Simulation summary

Task: estimate the r²SCAN on HSE06 geometries result for In at the Hf position adjacent to an O vacancy defect in baddeleyite-type hafnium oxide (charge +2, spin 1/2, on the O site with 3 Hf at a mean 2.08 Å, about C1 symmetry, nucleus: Hf with 7 O at 2.04 to 2.27 Å, 2.27 Å from the atom with the most spin) (remark: the isotropic part lacks core polarization).
Answer: ¹⁷⁷Hf Fermi contact hyperfine interaction -16.8 MHz and axial hyperfine constant b of hafnium-177 with A∥ = a + 2b -0.66 MHz